DFT results

r2SCAN's bands and phonons, by Fröhlich's formula gives Ruddlesden-Popper O₄Sr₂Ti in I4/mmm a Fröhlich polaron coupling constant for the carrier type with stronger coupling, using phonons from r2SCAN of 3.6. r2SCAN's bands and phonons, by Fröhlich's formula predicts that CdLi₂Se₄Si in P-42₁m has a Fröhlich polaron coupling constant for the carrier type with stronger coupling, using phonons from r2SCAN of 1.8.